Simulation summary

K5Sr2As3 (I4/mmm)
functional: PBEsol
bulk modulus B0: 20 GPa

ordered Al0.5Ga0.5Sb (P-4m2)
functional: LDA
bulk modulus B0: 56 GPa